Simulation summary

Task: estimate the BLYP result for SrAg2Se2 (I4/mmm).
Answer: E_form -0.9 eV per atom

Task: estimate the r2SCAN+D3(BJ)-ATM result for BiTaO4 (Cm).
Answer: E_form -2.4 eV per atom

Task: estimate the HSE06 hybrid DFT result for monoclinic indium aluminum selenide (InAlSe₃) (Cc).
Answer: E_form -0.8 eV per atom

Q: What does r2SCAN+D3(BJ) give for monoclinic gallium sulfide (Ga₂S₅) (C2/m)?
A: The E_form is -0.5 eV per atom.

Task: estimate the PET-OMAD-S (machine-learned potential) result for Ti2Cu2InGa (P-6m2).
Answer: E_form -0.2 eV per atom

Task: estimate the PET-MAD-S 1.6 (machine-learned potential) result for tetragonal potassium lithium mercury sulfide (KLiHgS₂) (I4̄m2).
Answer: E_form -1.0 eV per atom

Q: What does SevenNet-0 (machine-learned potential) give for rhombohedral LaTeF (R3̄m)?
A: The E_form is -2.7 eV per atom.

Task: estimate the DFT (PBEsol) result for tetragonal tungsten titanium carbide (W₂TiC₃) (I4/mmm).
Answer: E_form -0.3 eV per atom

Task: estimate the r2SCAN+D3(BJ) result for CdAt2 (R-3m).
Answer: E_form -0.8 eV per atom

Q: What does PET-OMAD-S (machine-learned potential) give for orthorhombic ordered PtSi₀.₅Ge₀.₅ (Pmc2₁)?
A: The E_form is -0.6 eV per atom.

Task: estimate the DFT (PBEsol) result for trigonal gold chromium oxide (Au₂CrO₂) (P3̄m1).
Answer: E_form -1.0 eV per atom

Task: estimate the vdW-DF-C09 result for MgHgO2 (R-3m).
Answer: E_form -1.8 eV per atom

Task: estimate the DFT (PBEsol) result for tetragonal Zr₂RuIn intermetallic (P4/mmm).
Answer: E_form -0.4 eV per atom

Q: What does SevenNet-0+D3(BJ) (machine-learned potential) give for rhombohedral GeSbSe₃ (R3̄)?
A: The E_form is -0.3 eV per atom.

Q: What does HSE06 hybrid DFT give for tetragonal strontium zinc indium silicide (SrZn₂InSi) (I4mm) (remark: doubtful: it includes the strain energy of another functional's geometry)?
A: The E_form is -0.3 eV per atom.

Q: What does HSE06 hybrid DFT give for tetragonal ScZrAuZn intermetallic (P4mm) (remark: doubtful: it includes the strain energy of another functional's geometry)?
A: The E_form is -0.5 eV per atom.

Task: estimate the HSE06 hybrid DFT result for Ca3Mn2O5 (Immm).
Answer: E_form -2.4 eV per atom

Task: estimate the DFT (PBEsol) result for Cd6ZnTe7 (R3m).
Answer: E_form -0.4 eV per atom

Task: estimate the OFR2 result for monoclinic calcium tin bromide (CaSnBr₄) (C2/m) (remark: doubtful: it includes the strain energy of another functional's geometry).
Answer: E_form -1.6 eV per atom

Task: estimate the optB88-vdW result for orthorhombic Cr₃ReFe₂Al₂ intermetallic (Fmmm) (remark: doubtful: it includes the strain energy of another functional's geometry).
Answer: E_form 0.0 eV per atom

Q: What does SevenNet-0 (machine-learned potential) give for monoclinic Ta₂V₄CN₂ (C2)?
A: The E_form is -0.8 eV per atom.

Task: estimate the SevenNet-l3i5 (machine-learned potential) result for orthorhombic barium platinum oxide (BaPtO₃) (Cmcm).
Answer: E_form -1.4 eV per atom

Q: What does r2SCAN+D3(BJ)-ATM+SOC give for hexagonal titanium copper indium nitride (Ti₄CuInN₂) (P6̄m2)?
A: The E_form is -1.1 eV per atom.

Q: What does DFT-LDA give for tetragonal BSi₂As (I4̄2d)?
A: The E_form is -0.1 eV per atom.